formula	space group	case	method	remark	result
Eu2O2S	No. 164	-	r²SCAN	-	electronic density of states near the Fermi level (within about 0.2 eV) 0.638 states/eV per atom; spin polarization near the Fermi level 100 %; largest on-site spin moment 5.939 μB
YVGe	P4/nmm	-	HSE06	-	electronic density of states near the Fermi level (within about 0.2 eV) 0.357 states/eV per atom; spin polarization near the Fermi level 54.54 %; largest on-site spin moment 0.254 μB
Pt5Ag6	-	(100) slab, around 9 Å thick, {211} surface in the parent cubic setting, substitutional Pd on the outermost Pt sites	HSE06	-	electronic density of states near the Fermi level (within about 0.2 eV) 0.347 states/eV per atom
Sc5Co4Sn (110) surface	No. 123	film thickness 6.5 Å	HSE12s	-	electronic density of states near the Fermi level (within about 0.2 eV) 0.490 states/eV per atom
YAu2In	-	(110) slab, roughly 7 Å in thickness, outermost Au sites occupied by Hg	r²SCAN	doubtful	electronic density of states near the Fermi level (within about 0.2 eV) 0.689 states/eV per atom
ZrMo2Se4Te2	No. 8	isolated sheet, 1 ML	rVV10	-	electronic density of states near the Fermi level (within about 0.2 eV) 0.519 states/eV per atom
MgPtIn (100) surface	No. 107	film thickness 15.6 Å	r²SCAN	-	electronic density of states near the Fermi level (within about 0.2 eV) 0.247 states/eV per atom
Nb6Mo (100) surface	No. 12	film thickness 10.2 Å	SOGGA	-	electronic density of states near the Fermi level (within about 0.2 eV) 1.263 states/eV per atom
Ta3Mo4Cr (110) surface	No. 123	film thickness 4.5 Å	HSEsol	-	electronic density of states near the Fermi level (within about 0.2 eV) 0.894 states/eV per atom
Y2NiN2 (001) surface	No. 139	film thickness 11.9 Å	PBEsol	-	electronic density of states near the Fermi level (within about 0.2 eV) 0.404 states/eV per atom
V3C	Pnma	(100) surface, 8.2 Å film	SOGGA	-	electronic density of states near the Fermi level (within about 0.2 eV) 0.940 states/eV per atom
RhNiAl2 (110) surface	No. 225	film thickness 8.3 Å	HSE03+SOC	-	electronic density of states near the Fermi level (within about 0.2 eV) 0.324 states/eV per atom